MVS predicts that a neutral Sb vacancy (4-fold site) in Ba2Pd4GaSb3 (P-4m2) (30-atom cell) has a D(E) averaged from about 0.4 eV below to about 0.4 eV above EF of 0.565 states/eV per atom.
GGA-PBEsol predicts that the point defect V_Mo× (site 2 of 4) in intermetallic NbMo15 (Pm-3m, cubic) (supercell size: 32 atoms) has a D(E) averaged from about 0.4 eV below to about 0.4 eV above EF of 0.623 states/eV per atom.
LDA predicts that a neutral Zr-on-Pd antisite (site 3 of 4) in MgZr2Pd9 (P4/mmm) (24-atom cell) has a D(E) averaged from about 0.4 eV below to about 0.4 eV above EF of 0.461 states/eV per atom.
HSE06 gives In substituting for Zn in Ni4Cu3Zn (I4/mmm) (1 in 4) a D(E) averaged from about 0.4 eV below to about 0.4 eV above EF of 0.349 states/eV per atom.